Calculations on orthorhombic Br3 Li2 Rb1 (space group Cmc2$_{1}$) with r2SCAN+rVV10 yield a density ρ of 3.09 g cm⁻³, an energy relative to competing phases of 31 meV per atom and a cohesive energy per atom of 3.21 eV/atom. Calculations on tetragonal In1 Na1 Te2 (space group I4/mcm) with DFT (r2SCAN) yield a density ρ of 5.13 g cm⁻³, an energy relative to competing phases of 7 meV per atom and a cohesive energy per atom of 2.75 eV/atom. Calculations on orthorhombic thallium cadmium triiodide (space group Pnma) with r2SCAN+rVV10 yield a shear modulus μ of 10 GPa and an E of 26 GPa. With DFT-PBE, we obtain for tetragonal Fe2 La1 P2 (space group I4/mmm) an atomic volume of 15.9 Å3/atom.